HSE06 on r2SCAN geometries predicts that Si-doped InAlP₂ (P-4m2, 1.4×10²¹ cm⁻³, 12.5% of In sites substituted) (ordered alloy, periodic array of neutral dopants, at the undoped r2SCAN lattice, no spin-orbit coupling) (remark: not checked against measurements) has a number of conduction-band electrons per donor of 1 and a calculated band gap of the pristine host of 2.266 eV.

r2SCAN+rVV10 gives the band of the skeletal bend at B bonded to two F and Mo (the higher in wavenumber of 2 such; one mode per cell) at the reacting site before the step F* + BF2* → BF3 (earlier: BF3 dissociates at its bond to F) on pristine Mo(110) (1.1 nm² cell) a participation of the named motion in the band of 48 %.

HSE06 gives an undercoordinated C site (three Si neighbors, one dangling bond) to which Cl has been added near the boundary between Al₂O₃ and 4H-SiC(0001) (1.1 Å into the 4H-SiC from interface 2, the C face, (000-1), of 4H-SiC against Al2O3) (remark: one site in one model; the site was built around H, so may be tight; a lower structure may be missing; the passivant also bonds to other atoms; not checked against measurements) an energy gain on capture of a free Cl atom (positive if bound) without change of the charge state 0 of 0.41 eV and an Eb(Cl) (free-atom reference, EF = EV of 4H-SiC, positive if bound) of 0.41 eV.

r2SCAN-D4/SMD//B3LYP-D4 with 12 explicit outer waters gives the aqueous equilibrium [TeO(OH)2(H2O)2] + C2H5NO2 ⇌ [TeO(C2H5NO2)(OH)2(H2O)] + H2O (ligand, in any protonation state: glycinate) (remark: not checked against measurements, and ωB97M-V/SMD's mean absolute error on binding constants is 2.5 log units) a log Keq at 25 °C of -1.7.

DD-r2SCAN predicts that Mn incorporated on the In sublattice (Mn(In)) in bixbyite In₂O₃ [Ia3̄, no. 206] (on the In site with 6 O neighbours at a mean 2.19 Å, net spin 3 μB at charge +1 and 4 μB at charge 0, in a metastable form at charge +1) (remark: the host also self-traps holes; such values missed their lab check) has an emission bandwidth at 0 K for hole capture by a center of charge 0 of 0.46 eV.

LC-ωPBE-D3(BJ)/SMD//B3LYP-D4 gives the breaking by HF in the presence of H₃O⁺, in water, of the Si-Si bond of an edge SiHF-Si on a ten-atom silicon cage capped with H (a (100)-face cluster model of silicon) (3 further explicit waters, etchant at 1 mol/L, its parts already together, associative path) (remark: this method missed its lab check) a ΔG of the reactant complex vs. separated reactants (25 °C) of 28.8 kJ/mol, a ΔGIM relative to the sum of the isolated reactants (adduct intermediate, T = 25 °C) of 47.8 kJ/mol, a Gibbs free energy of TS2 (Si–Si cleavage with 2 H transfers) relative to the separated reactants at 25 °C of 118.9 kJ/mol and a ΔGPC relative to isolated reactants (T = 25 °C) of -49.4 kJ/mol.

LAK on r2SCAN+rVV10 geometries predicts that 2H-MoTe₂ (P63/mmc) doped on the Te site to I/(I + Te) = 6.25% (1.6×10²¹ cm⁻³) (bulk layered crystal, periodic array of neutral dopants, at the undoped r2SCAN+rVV10 lattice, site symmetry 3m, no spin-orbit coupling) (remark: not checked against measurements; another form is close in energy, and other methods may prefer it; its carriers are neither clearly free nor bound) has an energy of the K conduction valley above the CBM, undoped host of 0.171 eV, a valence-band maximum minus the K valence-valley energy, undoped host of 0.025 eV and a doping-induced change in the K valence valley depth beneath the valence band top of -0.141 eV.

DD-PBE0 on HSE06 geometries predicts that a technetium atom occupying a gallium lattice site in zinc-blende gallium phosphide (charge -1, spin 1/2, about C3v symmetry, nucleus: Ga with 4 P at 2.37 Å, 3.81 Å from the atom with the most spin, mean of 6 alike) (remark: the isotropic part lacks core polarization) has an A_iso(⁶⁹Ga) of 26.5 MHz and an axial hyperfine coupling constant b of ⁶⁹Ga (with A∥ = a + 2b) of 0.97 MHz.

a mean-field microkinetic model on optB88-vdW//rev-vdW-DF2 (worse than guessing on published processes) gives thermal atomic layer deposition of HfN from HfCl₄ followed by (CH₃)₃CNH₂ on the mixed Hf/N-terminated HfN(100) surface (doses: 10 Pa for 2 s then 100 Pa for 10 s, with 5 s purges) (remark: this model missed its lab check; the model lacks some of a nitride's states, so a lack of growth may be false; no growth of HfN; that may be false, as this functional puts deposition too far uphill) a net Hf GPC at 100 °C of 0.00 atoms/nm², a net N GPC at 100 °C of 0.00 atoms/nm², a net Hf GPC at 200 °C of 0.00 atoms/nm², a net N GPC at 200 °C of 0.00 atoms/nm², a net Hf GPC at 300 °C of 0.00 atoms/nm² and a net N GPC at 300 °C of 0.00 atoms/nm².

PBEsol on HSE06 geometries gives the Ga-H pair (Ga(Si)–Hᵢ) in zinc-blende SiGe (an ordered alloy, charge -1, spin 1/2, about Cs symmetry, nucleus: Si with 4 Ge at 2.38 to 2.40 Å, 8.23 Å from the atom with the most spin) (remark: this charge is never the stable one; probably depends on the cell's size; the isotropic part lacks core polarization) a Fermi-contact hyperfine coupling a for silicon-29 of -13.6 MHz and a ²⁹Si anisotropic hyperfine parameter b (with A∥ = a + 2b) of -0.62 MHz.

HSE06//r2SCAN+rVV10 predicts that HF-dosed β-Si₃N₄(101̄0) with 4.5 nm⁻² NH₂ and 4.5 nm⁻² NH, at HF coverage 3.0 nm⁻² (1.32 nm² cell) has a change in the vacuum level from the unmodified surface, with potentials aligned deep in the slab of 0.12 eV.

ωB97M-V without VV10//ωB97X-D3(BJ) gives gaseous PdCp2 (name: bis(cyclopentadienyl)palladium) (remark: a ground state's spin is unsure) a total dipole moment of 0.00 D.

RPBE on r2SCAN geometries predicts that vacancy-assisted Sb migration in Mo₂C [Pbcn, no. 60] (on Mo's site, paired with a vacancy of Mo, axes a < c < b) (remark: not checked against measurements; the host rearranges differently round the pair and the lone vacancy) has a vacancy–solute binding energy, positive for attraction of 2.05 eV.

RPBE//rev-vdW-DF2 gives Co(CH₃N(CH₃)CH₂CHN(CH₃)CH₃)Cl₂(a) → CoCl₂(a) + CH₃N(CH₃)CH₂CHN(CH₃)CH₃(a) on cobalt (0001) an activation barrier relative to the adsorbed reactant of 0.07 eV.

r2SCAN+rVV10 gives a loss peak (mostly the O-H stretch of OH bonded to Si) in the infrared difference spectrum (after less before, reacting groups only, field normal to the surface, 20 cm-1 line width) of the step O-H* + HfCl4 → O-HfCl3* + HCl on α-cristobalite SiO₂(101) surface with 2.4 trimethylsiloxy and 2.4 OH groups per nm² (1.6 nm² cell) (remark: such values missed their lab check in r2SCAN+rVV10; one of several forms of this termination; the product may have lower forms) a harmonic vibrational wavenumber ν̃ of 3786 cm⁻¹.

r2SCAN gives an O atom (bonded to 3 Ga; 3.21 Å from the defect) at an O vacancy with one H 3.0 Å away (charge -1; as H on metal; the missing O was bonded to 3 Ga; the metals nearest to the vacant site are Ga at 1.0 Å, Ga at 1.8 Å, Ga at 2.5 Å, Ga at 3.0 Å and Ga at 3.2 Å) in amorphous Ga2O3 (remark: not checked against measurements; a learned potential made the glass; metals trap two of the electrons; includes a lasting rearrangement of the glass; without the cell's charged background, about 0.2 eV higher per unit of positive charge; with the core hole its sign may differ) an O 1s binding energy shift in the initial-state approximation, relative to the O mean in the pristine film of -0.26 eV and a change in the atom's initial-state O 1s binding energy on introducing the defect of -0.35 eV.

rev-vdW-DF2 predicts that an adlayer of CH₃O on the Al-terminated (110) surface of D0₂₃-type ZrAl₃ (1.47 nm² cell) (remark: the surface itself rearranges) has a work function at an adsorbate density of 8.2 nm⁻² of 2.15 eV, a Bader net charge per adsorbed species (mean) at 8.2/nm² of -0.95 e, a work function at an adsorbate density of 10.9 nm⁻² of 2.75 eV and a Bader net charge per adsorbed species (mean) at 10.9/nm² of -0.92 e.

HSE06 on r2SCAN geometries gives an O atom (bonded to 1 In and 3 Zn; 3.18 Å from the defect) at interstitial H (charge -1; as H on metal; nearest metals In at 1.9 Å, In at 2.0 Å, Zn at 2.8 Å, In at 2.9 Å and Zn at 3.1 Å) in amorphous In-Zn oxide (In:Zn = 1:2) (remark: such values missed their lab check; a learned potential made the glass; usually not the lowest form at this charge) a ¹⁷O C_Q of 1.97 MHz.

r2SCAN predicts that an O atom (bonded to 2 In and 2 Ga; 3.77 Å from the defect) at interstitial H (charge +1; as a hydroxyl; nearest metals Zn at 2.4 Å, Ga at 2.6 Å, In at 2.7 Å, Ga at 2.9 Å and Ga at 3.3 Å) in amorphous InGaZnO_x (In/Ga/Zn molar ratio 1/4/1) (remark: not checked against measurements; a learned potential made the glass; without the cell's charged background, about 0.2 eV higher per unit of positive charge; with the core hole its sign may differ) has an O 1s binding energy shift in the initial-state approximation, relative to the O mean in the pristine film of -0.14 eV and a change in the atom's initial-state O 1s binding energy on introducing the defect of 0.01 eV.

PBEsol on HSE06 geometries gives N on Ge's site next to interstitial O in diamond-cubic Ge [Fd-3m] (at the measured lattice, charge 0, spin 1/2, about C1 symmetry) a total germanium spin population of 0.91 electrons, a total nitrogen spin population of 0.09 electrons and a total oxygen spin population of 0.01 electrons.

HSE06 gives Ti incorporated on the Al sublattice (Ti(Al)) in InAlP₂ [P4̄m2, no. 115] (with the pure elements as reservoirs) (remark: a hybrid suits this metal reservoir poorly; not checked against measurements) a formation energy with the Fermi level at midgap of 0.39 eV, a most stable charge state with the Fermi level at midgap of 0.00 e, a ΔEf(q = +1) with the Fermi energy at the VBM of -0.27 eV, a ΔEf(q = 0) with the Fermi energy at the VBM of 0.39 eV and a ΔEf(q = -1) with the Fermi energy at the VBM of 2.06 eV.

LAK on r2SCAN geometries predicts that a hydroxyl's O at interstitial H (charge +1) in amorphous In-Ga oxide (In:Ga = 2:1) (remark: such values missed their lab check; a learned potential made the glass; some sites include a lasting rearrangement of the glass) has an absolute value of C_Q(¹⁷O), averaged over 33 sites of 5.44 MHz, a lower end of the range of ¹⁷O C_Q magnitudes across 33 sites of 3.25 MHz, a maximum magnitude of the ¹⁷O quadrupolar coupling constant C_Q over 33 sites of 7.70 MHz, a standard deviation (1σ) of the magnitude of the ¹⁷O quadrupolar coupling constant C_Q over 33 sites of 1.15 MHz, a site-averaged ¹⁷O quadrupolar coupling magnitude abs(C_Q) over 7 sites bonded to 2 In of 6.61 MHz and an unsigned ¹⁷O QCC (C_Q), avg. of the 4 O(2 In, 1 Ga) sites of 6.06 MHz.

HISS gives near-interface C_Al in an a-Al₂O₃/a-InGa₃Zn₂O₈ stack (0.6 Å into the amorphous InGa3Zn2O8 from interface 1, at a site bonded to 5 O) (remark: one site in one model; shallow levels aren't counted) a Fermi-level-independent charge state in the band gap of amorphous InGa₃Zn₂O₈ of 1 e.

PBEsol at r2SCAN's lattice gives Fe on Ga's site next to P on N's site in wurtzite GaN [P63mc] (charge 0, C3v symmetry) an average P–Ga bond length over 3 bonds to the defect P of 2.221 Å.

r2SCAN gives an In atom (bonded to 6 O; 3.62 Å from the defect) at interstitial H (charge +1; as a hydroxyl; nearest metals In at 2.7 Å, In at 2.7 Å, In at 2.9 Å, Zn at 3.1 Å and In at 3.1 Å) in amorphous InGaZnO_x (In/Ga/Zn molar ratio 10/1/1) (remark: such values missed their lab check, which had only other elements; a learned potential made the glass) a ¹¹⁵In C_Q of 130 MHz and an electric field gradient asymmetry parameter of 0.23.

r2SCAN on r2SCAN+rVV10 geometries gives a surface Hf atom (bonded to 6 O, and to O of the adsorbate; 1.4 Å below the adsorbate-free surface's top heavy atom; one of 2 alike) beside the adsorbed product of the step CCTBA → CO* + C11H10Co2O5* (CCTBA dissociates at its Co-C bond) on pristine (1̄11) facet of m-HfO₂ (coverage 0.76 per nm²) (remark: the product may have lower forms) an atoms-in-molecules (AIM) charge on Hf in the ground state of 2.65 e, an atoms-in-molecules (AIM) charge on Hf with the core vacancy present and its charge counted of 2.79 e and an initial-state ΔBE(Hf 4f7/2) range across like atoms (max − min) of 0.08 eV.

r2SCAN predicts that tungsten-doped rutile GeO₂ (P42/mnm), 4.17% Ge-site substitution, 1.5×10²¹ cm⁻³ (periodic array of neutral dopants, at the undoped r2SCAN lattice, site symmetry mmm, no spin-orbit coupling) (remark: not checked against measurements; another form is close in energy, and other methods may prefer it; the band is ill-defined, so it's taken as rigid; dopant states pin the Fermi level, so the carrier count is an estimate) has an EF − EC of 0.201 eV.

LAK on r2SCAN geometries predicts that an O atom (bonded to 2 In and 1 Ga; 3.38 Å from the defect) at an O vacancy holding two H (charge 0; as two H on metals; the missing O was bonded to 3 In and 1 Ga; nearest metals Ga at 1.9 Å, In at 2.3 Å, In at 2.4 Å, In at 2.8 Å and Zn at 3.3 Å) in amorphous InGaZnO4 of low density (5.53 g/cm³) (remark: such values missed their lab check; a learned potential made the glass; includes a lasting rearrangement of the glass) has a ¹⁷O C_Q of 4.75 MHz.

r2SCAN predicts that an H atom (neighbours Ga at 1.63 Å (which has 3 O), Zn at 1.83 Å (4 O); nearest O at 2.59 and 2.61 Å) at an O vacancy holding one H (charge -1; as H on metal; the missing O was bonded to 1 In, 1 Ga and 1 Zn; nearest metals Zn at 1.9 Å, Ga at 1.9 Å, In at 2.2 Å, Ga at 3.2 Å and In at 3.7 Å) in amorphous InGaZnO_x (In/Ga/Zn molar ratio 3/2/1) (remark: such values missed their lab check, which had only other elements; a learned potential made the glass; metals trap two of the electrons, and in HSE06 such forms are almost never as stable as charge +1) has a ²H quadrupole coupling constant C_Q of 0.074 MHz and an electric field gradient asymmetry parameter of 0.11.

HSE06 predicts that an N vacancy plus H close to the interface between Si₃N₄ and a polar face of GaN (6.0 Å into the GaN from interface 2, the N face, (000-1), of GaN against Si3N4) (remark: one site in one model) has a total spin magnetic moment (q = 0) of 0.00 μ_B, a nearest-neighbor distance of the H atom, to Ga, charge state 0 of 1.675 Å and an intrinsic atomic orbital (IAO) partial charge of H in charge state 0 of -0.18 e.

r2SCAN+rVV10 gives Sb in place of Si at the Pnma NiSi(010)–2L graphene coincidence interface (substituting for Si 1.3 Å from the interface plane, one solute atom per 1.13 nm², matched at 4:21 surface cells, rotated by 12.6°, graphene strained by 2.4% and 1%) (remark: not checked against measurements; an idealized interface, with no sites tried inside the graphene) an energy of the segregated solute minus that of the solute on a substitutional site in bulk NiSi of -1.70 eV.

HISS predicts that Au on Ti's site in rutile TiO2 [P42/mnm] (net spin 1 μB at charge 0 and 0 μB at charge -1, in a metastable form at charge 0 and -1) (remark: one charge is never the lowest (negative U); depends on the cell's size; a lower state was found; such values missed their lab check) has a reorganisation energy λ for q = 0, starting at the q = -1 equilibrium geometry of 1.19 eV, a HR factor, q = 0, starting at the q = -1 geometry of 23, a ħΩ (charge 0, 0/-1 configuration coordinate) of 46 meV, a reorganisation energy λ for q = -1, starting at the q = 0 equilibrium geometry of 1.26 eV, a HR factor, q = -1, starting at the q = 0 geometry of 26 and a ħΩ (charge -1, 0/-1 configuration coordinate) of 42 meV.